Computed values

BaHfO₆SnSr [R3̄m, #166], 2/2 superlattice by r2SCAN → average electron effective mass 0.40 m₀